Simulation summary

PBE0-D3(BJ)//ωB97X-D3(BJ) predicts that the gas-phase ion-pair formation e⁻ + GaH2(OSiMe3) → GaH(OSiMe3)⁺ (rearranged) + H⁻ + e⁻ (remark: not checked against measurements) has a thermochemical threshold energy at 0 K of 9.37 eV. r2SCAN+rVV10//rev-vdW-DF2 gives Ta(CH3C(CH2)CH3)F4 adsorbed on Al-terminated Al3Ta(110) (remark: the same calculation in rev-vdW-DF2 missed its lab check) a formation energy (against Ta(s), CH4(g), HF(g) and H2(g)) of -3.59 eV. hybrid DFT (HSE06) predicts that a pair made of a substitutional Pt atom and Na at an interstitial site in silicon-I (net spin 1 μB at charge 0 and 0 μB at charge -1) (remark: the spin is unsure; such barriers missed their lab check, and real ones can be far lower) has a classical capture barrier from the configuration-coordinate curves (electron capture at charge 0) of 0.04 eV, a Marcus capture barrier (electron capture at charge 0) of 0.02 eV and a Marcus capture barrier (hole capture at charge -1) of 0.99 eV. rev-vdW-DF2 gives HfCl4 adsorbed on bare Pd(111) (coverage 0.95 per nm², intact) a shortest bond from adsorbate Hf to surface Pd of 2.80 Å.